## ZnMg2O3 (Cmc21), Li_Zn
r2SCAN with HSE06 band edges results
remark: further charges may be stable
(0/-) thermodynamic transition level above the valence band edge: 1.51 eV
(0/-) thermodynamic transition level below the conduction band edge: 2.79 eV